Calculations on SrPtGa₂Ge (Imm2, No. 44) with r2SCAN meta-GGA yield an EFG V_zz (Sr) of -0.55 ×10²¹ V/m², an EFG asymmetry parameter η at the Sr site of 0.26, an absolute value of the nuclear quadrupole coupling constant of strontium of 4.07 MHz, a Sr NQR frequency ν_NQR (highest line) of 0.675 MHz, an EFG V_zz (Ge) of -2.81 ×10²¹ V/m² and an EFG asymmetry parameter η at the Ge site of 0.97.
With r²SCAN+rVV10, we obtain for C16H14F6N4O6S2Te2 (P-1) an EFG V_zz (Te) of -79.1 ×10²¹ V/m², an EFG asymmetry parameter η at the Te site of 0.85, an EFG V_zz (S) of 2.58 ×10²¹ V/m², an EFG asymmetry parameter η at the S site of 0.51, an absolute value of the nuclear quadrupole coupling constant of sulfur of 4.32 MHz and a S NQR frequency ν_NQR (highest line) of 2.25 MHz.
With r2SCAN meta-GGA, we obtain for MgReF₆ (R3̄, No. 148) an EFG V_zz (Mg) of -0.159 ×10²¹ V/m², an EFG asymmetry parameter η at the Mg site of 0.00, an absolute value of the nuclear quadrupole coupling constant of magnesium of 0.766 MHz, a Mg NQR frequency ν_NQR (highest line) of 0.230 MHz, an EFG V_zz (Re) of -1.45 ×10²¹ V/m² and an EFG asymmetry parameter η at the Re site of 0.00.
With r2SCAN meta-GGA, we obtain for Yb₂Pd₂In (P4/mbm, No. 127) an EFG V_zz (Pd) of 9.63 ×10²¹ V/m², an EFG asymmetry parameter η at the Pd site of 0.22, an absolute value of the nuclear quadrupole coupling constant of palladium of 154 MHz, a Pd NQR frequency ν_NQR (highest line) of 45.6 MHz, an EFG V_zz (In) of 9.21 ×10²¹ V/m² and an EFG asymmetry parameter η at the In site of 0.00.